Calculated properties

Task: estimate the B2GP-PLYP-D3(BJ)//ωB97X-D3(BJ) result for the gas-phase dissociation Al(NMe2)2 → Al(NMe2) + NMe2 (remark: not checked against measurements).
Answer: bond dissociation energy (BDE) at 0 K 2.01 eV

Task: estimate the PBE0-D3(BJ)//ωB97X-D3(BJ) result for the gas-phase dissociation Ni(CO)3(thf) → Ni(CO)3 + THF (thf: tetrahydrofuran) (remark: not checked against measurements).
Answer: bond dissociation energy (BDE) at 0 K 0.38 eV

Q: What does r2SCAN-D4//ωB97X-D3(BJ) give for the reaction SnCl3(OAc)(g) → SnCl3(g) + OAc(g) (remark: not checked against measurements)?
A: The bond dissociation energy (BDE) at 0 K is 3.25 eV.

Task: estimate the r2SCAN-D4//ωB97X-D3(BJ) result for the reaction Bi(SH)2(g) → Bi(SH)(g) + SH(g) (remark: not checked against measurements).
Answer: bond dissociation energy (BDE) at 0 K 1.99 eV